First-principles data

Formula & Space group & Case & Method & Result \\
\hline
FeZn2 & Cmcm & - & SevenNet-l3i5 (machine-learned potential) & compression modulus 100 GPa \\
GaCaLiF6 & P312 & neutral native F interstitial, pure-element reservoirs, 27-atom supercell & r²SCAN & formation energy E_f 0.77 eV \\